Calculated properties

Q: What does Boltzmann equation in r2SCAN give for Cu2InAlTe4 in No. 82?
A: The coherence fraction κC/(κP + κC) at 300 K from r2SCAN BTE calculations is 0.96 %, the ratio of largest to smallest principal lattice thermal conductivity at 300 K from the phonon Boltzmann equation at the r²SCAN level is 1.07, the lowest directional κL at 300 K (r2SCAN, phonon BTE) is 7.12 W/mK, the average phonon broadening relative to mode frequency at 300 K from the BTE with the r2SCAN functional is 1.21 %, the average lattice thermal conductivity at 300 K from the Boltzmann transport equation with r2SCAN is 7.45 W/mK and the direction-averaged κL (r2SCAN, 300 K, 20 nm grains) is 1.69 W/mK.

Task: estimate the Boltzmann equation in r2SCAN result for kesterite Cu2MgSnSe4.
Answer: coherence fraction κC/(κP + κC) at 300 K from r2SCAN BTE calculations 2.05 %, maximum-to-minimum directional phonon thermal conductivity ratio at 300 K from the r²SCAN functional 1.05, lowest directional κL at 300 K (r2SCAN) 4.47 W/mK, r2SCAN average phonon linewidth-to-frequency ratio at 300 K 2.3 % and average lattice thermal conductivity at 300 K from the Boltzmann transport equation with r2SCAN 4.55 W/mK